Pd4Te [Fdd2] was studied in hybrid DFT (HSE06) (remark: doubtful: it includes the strain energy of another functional's geometry), where its formation energy equals -0.4 eV/atom.